DFT results

## KBiSTe (#160), (11-20)-oriented surface, 4.3 Å film
HSE06 results
⟨d$_{NN}$⟩: 2.754 Å
slab thickness between the outermost nuclei: 2.498 Å
minimum nearest-neighbour distance: 2.518 Å

## CaSc$_{4}$Zn$_{5}$ (#123), (110)-oriented surface, 9.5 Å film
r2SCAN results
⟨d$_{NN}$⟩: 2.841 Å
slab thickness between the outermost nuclei: 8.129 Å
minimum nearest-neighbour distance: 2.718 Å

## NiAuIn2 (P-3m1), (10-10) surface, 14.4 Å film
r2SCAN results
⟨d$_{NN}$⟩: 2.600 Å
slab thickness between the outermost nuclei: 12.86 Å
minimum nearest-neighbour distance: 2.564 Å

## In$_{2}$Al$_{3}$Sb$_{5}$ (#119), (100)-oriented surface, 6.7 Å film
HSE06 results
⟨d$_{NN}$⟩: 2.708 Å
slab thickness between the outermost nuclei: 5.098 Å
minimum nearest-neighbour distance: 2.659 Å

## LuYO4 (Cm), (010) surface, 7.3 Å film
HSE06 results
⟨d$_{NN}$⟩: 1.914 Å
slab thickness between the outermost nuclei: 5.572 Å
minimum nearest-neighbour distance: 1.439 Å

## ZrNb$_{2}$MoN$_{4}$ (#156), (11-20)-oriented surface, 7.5 Å film
r2SCAN results
⟨d$_{NN}$⟩: 2.092 Å
slab thickness between the outermost nuclei: 6.158 Å
minimum nearest-neighbour distance: 1.985 Å

## Pb$_{3}$S$_{2}$I$_{2}$, thin film exposing the (110) face, about 12 Å thick (on the ordered crystal's own axes), with Ge for the outermost Pb
PBEsol results
⟨d$_{NN}$⟩: 2.721 Å
vertical distance between the top and bottom atoms: 10.23 Å
d$_{NN}$ between a substituted site and the rest of the film: 2.291 Å

## Hf$_{2}$TiN$_{2}$ (#12), (001)-oriented surface, 11.3 Å film
r2SCAN results
⟨d$_{NN}$⟩: 2.059 Å
slab thickness between the outermost nuclei: 9.967 Å
minimum nearest-neighbour distance: 1.888 Å

## TaRh$_{2}$Al (#123), (110)-oriented surface, 10.2 Å film
r2SCAN results
⟨d$_{NN}$⟩: 2.597 Å
slab thickness between the outermost nuclei: 8.408 Å
minimum nearest-neighbour distance: 2.538 Å

## Ga$_{4}$P$_{3}$Sb (#8), (010)-oriented surface, 7.9 Å film
HSE06 results
⟨d$_{NN}$⟩: 2.377 Å
slab thickness between the outermost nuclei: 7.061 Å
minimum nearest-neighbour distance: 2.318 Å

## Ba$_{2}$Sr$_{7}$, thin film exposing the (10-11) face, about 10 Å thick ({811} on the underlying cubic axes), with Y for the outermost Sr
PBEsol results
⟨d$_{NN}$⟩: 3.824 Å
vertical distance between the top and bottom atoms: 8.121 Å
d$_{NN}$ between a substituted site and the rest of the film: 3.444 Å

## GdGa2 (P6/mmm), (10-11) surface, 10.8 Å film
PBEsol results
⟨d$_{NN}$⟩: 2.631 Å
slab thickness between the outermost nuclei: 8.764 Å
minimum nearest-neighbour distance: 2.422 Å

## thortveitite-type cobalt(II) pyrophosphate, (110)-oriented surface, 15.0 Å film
HSE06 results
⟨d$_{NN}$⟩: 1.620 Å
slab thickness between the outermost nuclei: 14.13 Å
minimum nearest-neighbour distance: 1.510 Å

## Mn$_{2}$CrCGe (#140), (100)-oriented surface, 5.2 Å film
PBEsol results
remark: doubtful
⟨d$_{NN}$⟩: 1.971 Å
slab thickness between the outermost nuclei: 4.216 Å
minimum nearest-neighbour distance: 1.815 Å

## SrAgIn (#189), (10-10)-oriented surface, 13.5 Å film
r2SCAN results
⟨d$_{NN}$⟩: 3.032 Å
slab thickness between the outermost nuclei: 12.36 Å
minimum nearest-neighbour distance: 2.909 Å

## SrCuBiSe$_{3}$ (#11), (010)-oriented surface, 4.1 Å film
HSE06 results
⟨d$_{NN}$⟩: 2.568 Å
slab thickness between the outermost nuclei: 2.588 Å
minimum nearest-neighbour distance: 2.387 Å